DFT results

crystal	symmetry	case	theory	remark	result
HfPdAs	P-62m	-	DFT (PBEsol)	-	N(E) within ~0.2 eV of EF 0.594 states/eV per atom
Bi2SSe2	-	neutral Se vacancy (VSe) (3-fold site) in a sheet, 35-atom simulation cell	HSE06 hybrid DFT	-	calculated widest DOS gap near the Fermi level EF 0.936 eV; calculated energy separation between the highest filled and lowest empty states 0.936 eV
AgSnCl3	R-3	-	DFT (PBEsol)	doubtful	average high-frequency dielectric constant 4.890; long-wavelength refractive index n∞ averaged over polarisation directions 2.211
Ba2AuZn3	Fmmm	Cd atom occupying an Au lattice site (CdAu), 1 out of 4	r2SCAN meta-GGA	-	N(E) within ~0.4 eV of EF 0.714 states/eV per atom
ThSb (thorium monoantimonide)	Pm-3m	(110) slab, thickness t = 16.2 Å	r2SCAN meta-GGA	-	surface energy per unit area 0.8 J m⁻²
Sc6RuP2	P31m	Hf atom occupying a Sc lattice site (HfSc) (11-fold site), 1 out of 18	DFT-LDA	doubtful: it includes the strain energy of another functional's geometry	energy of substitution 0.3 eV
Hf2Sn3S9Se	Cm	-	r2SCAN+D3(BJ)	-	effective mass of electrons 0.57 m₀
Zr6CO2	P-31m	-	LAK	doubtful: it includes the strain energy of another functional's geometry	formation energy from the elements -1.5 eV per atom
VPd	Pnma	(100) surface, 13.8 Å film	DFT (PBEsol)	doubtful	N(E) within ~0.2 eV of EF 1.088 states/eV per atom; spin polarisation of the electronic states near the Fermi level 5.72 %; largest on-site spin moment 1.422 μ_B
(100) Ta2AuAl surface	I4/mmm	thickness t = 9.7 Å	HSE06 hybrid DFT	doubtful: it includes the strain energy of another functional's geometry	surface energy per unit area 2.4 J m⁻²
ordered Hf0.6Zr0.4S0.4Se1.6	Cm	-	r2SCAN+D3(BJ)	-	hole effective mass (harmonic mean over directions) 0.351 m₀
Hf2TaMoSi2	Pmn21	-	DFT-LDA	-	N(E) within ~0.4 eV of EF 0.308 states/eV per atom
ordered CdSe0.875Te0.125	Pm	S atom occupying a Se lattice site (SSe) (site 4 of 5), 1 out of 14	r2SCAN meta-GGA	-	unit cell dimension a 7.122 Å; lattice parameter b 8.731 Å; cell parameter along the c axis 7.555 Å; average distance from the dopant site to its 4 nearest neighbors 2.555 Å; change in cell volume per atom -0.799 %
CeSeCl	P4/nmm	-	HSE06 hybrid DFT	-	largest on-site spin moment 0.981 μ_B
Ge2SnF8	C2/m	-	vdW-DF-cx	-	formation energy from the elements -2.4 eV per atom
PdZrSb2	-	film, in (100) orientation,, film thickness ~8 Å, plane indexed on the ordered lattice, Sn replacing the outermost Sb atoms	r2SCAN meta-GGA	-	calculated VBM–CBM gap 0.0 eV
(001) FeB-type zirconium monogermanide surface	-	thickness t = 8.1 Å	DFT-LDA	-	work function φ 4.1 eV
(010) Co3Si surface	Cmcm	thickness t = 11.0 Å	BLYP	doubtful: it includes the strain energy of another functional's geometry	surface energy per unit area 1.9 J m⁻²
NbPd14Ag	P4/mmm	Pt atom occupying a Pd lattice site (PtPd) (site 1 of 5), 1 out of 28	r2SCAN meta-GGA	-	energy of substitution -0.1 eV
Ba4Cu4Co2O4Se3S	Amm2	-	DFT (PBEsol)	-	average bond length from Se to its 4 closest atoms 2.466 Å
Mg2Pt9Ag	P4/mmm	Cu atom occupying a Mg lattice site (CuMg), 1 out of 4	r2SCAN meta-GGA	-	energy of substitution 2.0 eV
MnFe7Pt3Ni3	P4mm	-	optPBE-vdW	-	formation energy from the elements 0.0 eV per atom
(11-20) ordered Hf0.5Zr0.5As0.5P0.5 surface	P-3m1	thickness t = 3.7 Å	HSE06 hybrid DFT	doubtful: it includes the strain energy of another functional's geometry	surface energy per unit area 1.3 J m⁻²
(11-20) Ga4NP3 surface	P3m1	thickness t = 9.2 Å	vdW-DF2	doubtful: it includes the strain energy of another functional's geometry	surface energy per unit area 0.4 J m⁻²